Calculations on the second transition state in the aqueous cleavage of the Si-B bond of SiH2(OH)-BH3⁻ (a cluster model of boron-doped silicon) by F⁻ with NH4⁺ (3 further explicit waters, etchant at 1 mol/L, its parts already together, direct path with no adduct; at this point: 2 H transfers) with ωB97M-V/SMD//B3LYP-D4 yield a Si-B Wiberg bond order (bond to the leaving group) of 0.30, an intrinsic atomic orbital charge on the central Si of 1.25 e and an intrinsic atomic orbital charge on the leaving B of -0.35 e.